When the bound N–vacancy pair, with the vacancy on the Ni site, in Ni2Al3 (space group P-3m1, no. 164) (N coordinated by 4 Al, vacancy formation energy included, N referenced to N2 gas and removed Ni to elemental Ni) is calculated with r²SCAN (remark: not checked against measurements), the solution energy (without zero-point energy) is 1.56 eV and the solution energy (with zero-point energy) is 1.57 eV.
We ran ωB97M-V/SMD//B3LYP-D4 on hydrolytic cleavage of the silicon–nitrogen bond of the SiCN model compound SiF3-N(CH3)SiH3 by H2O in an aqueous medium (+3 explicit H2O, pure H2O, associative) (remark: this method missed its lab check; ωB97M-V's Si-N barriers are far below those from measured etch rates) and found that its Gibbs energy barrier at 25 °C (largest rise from the reactants or any minimum reached first) is 40.9 kJ/mol and its log10 of the Eyring rate per bond in s⁻¹ (25 °C, in pure water) is 5.6.
When an ordered monolayer of the phosphonic acid C7H9O3P (R-PO(OH)2 → RPO3H* + ½ H2, R = benzyl) on clean Co(0001) (grafting density 4.76 molecules/nm², 2 per simulation cell) is calculated with rev-vdW-DF2 (remark: this kind of calculation missed its lab check), the monolayer thickness (from the uncoated surface's top atom to the molecules', not counting H) is 8.2 Å.
We ran r²SCAN on elemental ruthenium (space group Fm-3m, no. 225) (constant hydrostatic P = 4 GPa, tension ∥ [111], other σ_ij relaxed, σ and ε referenced to the state under P alone) (remark: past the first instability in r2SCAN) and found that its distance between the Ru-Ru neighbours that the load stretches most (at 20% tensile strain) is 3.011 Å, its distance between the Ru-Ru neighbours that the load stretches most (at 22.5% tensile strain) is 3.056 Å and its distance between the Ru-Ru neighbours that the load stretches most (at 25% tensile strain) is 3.101 Å.